First-principles data

| Compound | Space group | Functional | Energy of formation [eV/atom] |
|---|---|---|---|
| LiMg2BC2 | P42/mnm | DFT (PBE) | 0.0 |